When the gas-phase dissociation CHF2CHF → CHF=CHF + F (parent molecule: 1,2,2-trifluoroethyl radical) is calculated with B2GP-PLYP-D3(BJ)//ωB97X-D3(BJ) (remark: not checked against measurements), the 0 K bond dissociation energy is 2.38 eV.
We ran LDA on an anatase TiO2 supercell of 8 formula units with 1 Be and 2 Sb substituting for Ti (most stable of the configurations tested, unstressed, P1 space group, axes in the ideal anatase setting with a ≤ b) (remark: not checked against measurements) and found that its a-axis length is 3.781 Å, its unit cell parameter b is 3.781 Å, its c-axis length is 9.632 Å, its volume per f.u. is 34.42 Å^3 and its maximum angular distortion of the unit cell from 90° is 0.8 deg.
We ran B2GP-PLYP-D3(BJ)//ωB97X-D3(BJ) on the AlH(OH2)⁺ + H + 2e⁻ channel in electron ionization of gaseous AlH2(OH2) (remark: not checked against measurements) and found that its reaction threshold energy from thermochemistry at 0 K is 8.98 eV.
When the gas-phase reaction SiCl3(CH2CH2CH3) + Si(OH)2(OSiH3)2 → Si(OH)(OSiH3)2(OSiCl2(CH2CH2CH3)) + HCl (second reactant: a molecular model of a geminal silanol; surface modeled: silica) is calculated with PBE0-D3(BJ)//ωB97X-D3(BJ) (remark: not checked against measurements), the enthalpy change from reactants to products at 298 K is -37.7 kJ mol⁻¹.